DFT results

Ga₄GeSb₂Te (I-42m), conduction-band electrons by r²SCAN + SOC (remark: The undoped crystal's own electrons and holes change the coefficient by 10 μV/K or more up to 10¹⁸ per cm³ at 600 K and up to 10¹⁹ at 900 K, and the second set's often at heavier doping and lower temperature too. Those values hang on the gap, and on giving electrons and holes the same relaxation time. r2SCAN usually makes a gap too narrow. HSE06 gives these bands a gap of 0.74 eV) -> highest power factor normalised by the relaxation time at 300 K with a Seebeck coefficient of magnitude no less than 100 microvolts per K 4.2 ×10¹⁰ W/(m K² s), highest power factor normalised by the relaxation time at 600 K with a Seebeck coefficient of magnitude no less than 100 microvolts per K 18 ×10¹⁰ W/(m K² s), highest power factor normalised by the relaxation time at 900 K with a Seebeck coefficient of magnitude no less than 100 microvolts per K 57 ×10¹⁰ W/(m K² s)
CaSn₂Te₃ (Immm), for T = 300 K by r²SCAN+rVV10 -> ω at 50% κph accumulation 51 cm-1, ω at 90% κph accumulation 91 cm-1
Li₃CrF₆ (Pna2₁) by r²SCAN+U and HSE06 -> second-order elastic constant C11 87.4 GPa, second-order elastic constant C12 42.3 GPa, second-order elastic constant C13 34.3 GPa, second-order elastic constant C22 115 GPa, second-order elastic constant C23 44.1 GPa, second-order elastic constant C33 133 GPa
Ti4GaC3 (P63/mmc) by r²SCAN -> free-carrier plasma frequency 3.1 eV, Fermi velocity vF (rms) 0.46 ×10⁶ m/s, electron–phonon coupling-weighted log-average phonon energy ħω_log 25 meV, Allen–Dynes root-mean-square phonon frequency ω2 40 meV, λ⟨(ħω)²⟩ 320 meV², energy below which phonons contribute 50% of the EPC constant λ 27 meV